1. interstitial Sb in amorphous Si3N4, charge 0, mean over cells: PBEsol on r2SCAN geometries (remark: not checked against measurements; a learned potential made the glass; a saddle is unconfirmed; the guest binds to a flaw of the glass in some cells; an electronic state is unsure; a lower path may be missing) E_m (10 Å, from lowest-energy site) 5.05 eV
2. In-Ga-Zn oxide (amorphous, 4:1:1 metal atomic ratio), In atom (neighbours O at 2.13, 2.13, 2.18, 2.21 and 2.23 Å; H at 1.86 Å; nearest metal Ga at 3.13 Å; 1.86 Å from the defect) at an O vacancy holding one H (charge -1; as H on metal; the missing O was bonded to 3 In and 1 Ga; nearest metals In at 1.6 Å, In at 1.7 Å, In at 2.5 Å, In at 3.3 Å and In at 3.4 Å): LAK ΔSCF on r2SCAN geometries (remark: not checked against measurements; a learned potential made the glass; it may ionize in a larger cell; metals trap two of the electrons, and in HSE06 such forms are almost never as stable as charge +1; without the cell's charged background, about 0.2 eV higher per unit of positive charge) E_B(In 3d) − ⟨E_B(In 3d, defect-free film)⟩ -0.25 eV
3. the second transition state in the aqueous cleavage of the Si-O bond of Si(OSiH3)2(CH3)-OSiH3 (a cluster model of a low-k organosilicate) by H2PO4⁻, 3 further explicit waters, etchant at 1 mol/L, associative path; at this point: Si-O breaks and H transfer: B3LYP-D4/C-PCM length of the Si–O bond to the leaving group 2.159 Å, abs(ν_imag) 210 cm-1
4. gas-phase dissociative electron attachment e⁻ + CNMe → CH2NC⁻ + H, parent molecule: methyl isocyanide: r2SCAN-D4//ωB97X-D3(BJ) (remark: not checked against measurements) thermodynamic threshold energy at 0 K 2.81 eV
5. gas-phase abstraction Ru(chd)(CO)3 + H → Ru(cyclo[CH2CHCHCHCHCH])(CO)3 + H2, chd: 1,3-cyclohexadiene: ωB97M-V//ωB97X-D3(BJ) (remark: this method missed its lab check on activation energies) activation enthalpy at 298 K relative to the separated reactants on the doublet surface 13.9 kJ/mol
6. a-GaZnO (Ga:Zn = 1:5), O atom (bonded to 4 Zn; 3.01 Å from the defect) at an O vacancy holding two H (charge +2; as one H on metal and a hydroxyl; the missing O was bonded to 4 Zn; nearest metals Zn at 2.1 Å, Zn at 2.2 Å, Zn at 2.3 Å, Zn at 2.8 Å and Zn at 3.7 Å): r²SCAN (remark: such values missed their lab check; a learned potential made the glass) nuclear quadrupole coupling constant C_Q of ¹⁷O -2.51 MHz, asymmetry η_Q of the quadrupole coupling tensor 0.80
7. 5-atom ruthenium nucleus on the clean monoclinic HfO2(-111) surface, lowest form found, unreacted with the surface: rev-vdW-DF2 (remark: the same calculation in r2SCAN+rVV10 missed its lab check) ΔE per atom relative to bulk metal 2.45 eV, average binding energy per atom of the supported cluster, free-atom reference (positive = bound) 4.71 eV, energy cost of dividing into two surface-bound clusters with 3 and 2 atoms 3.65 eV
8. CH3C(CH2)NCHC adsorbed on Si-terminated NiSi2(111): RPBE//rev-vdW-DF2 (remark: the same calculation in rev-vdW-DF2 missed its lab check) E_form (ref. CH4(g), NH3(g), H2(g)) 7.88 eV
9. alpha-GeSe, substitutional Hf impurity at the Ge site (Hf_Ge): r2SCAN+rVV10 with HSE06 band edges (remark: spin-orbit coupling matters here, and is left out; less sure for a partly filled d or f shell) charge-state transition level (2+/+) referenced to the VBM 0.77 eV, charge-state transition level (2+/+) under the CBM 0.58 eV
10. In-Ga-Zn oxide (amorphous, 5:1:3 metal atomic ratio), O atom (neighbours Ga at 1.90 Å (which has 5 O), Zn at 2.16 Å (4 O), In at 2.16 Å (5 O), Zn at 2.17 Å (5 O); 2.49 Å from the defect) at an O vacancy (charge +2; the missing O was bonded to 3 In and 1 Ga; nearest metals In at 2.3 Å, In at 2.3 Å, Ga at 2.5 Å, In at 2.6 Å and In at 3.4 Å): HSE06 ΔSCF on r2SCAN geometries (remark: not checked against measurements; a learned potential made the glass; without the cell's charged background, about 0.2 eV higher per unit of positive charge) E_B(O 1s) − ⟨E_B(O 1s, defect-free film)⟩ 0.24 eV
11. O at the Σ9 symmetric tilt grain boundary with [1-10] tilt axis and (114) habit plane in fcc Ir, one solute atom per 1.25 nm²: RPBE (remark: only its sign in r2SCAN was checked against measurements; the parted cell's thin grains changed as it relaxed) Rice-Wang strengthening energy per solute atom (positive = strengthening, negative = embrittling), solute in its most stable site on either fracture surface -2.61 eV
12. (Zn, O)-codoped rock-salt AlN with 8.33% of the cations replaced by Zn and 8.33% of the anions by O, stress-free, one quasi-random Al44Zn4N44O4 cell: HSE06 on r2SCAN+rVV10 geometries (remark: not checked against measurements) E_VBM − E_VBM(wurtzite), aligned at the anions 0.68 eV, ΔCBM vs. wurtzite, anion alignment 1.49 eV